DFT results

- La₃AgSiS₇ [No. 173], (112̄1) face: r2SCAN surface energy γ 0.7 J/m2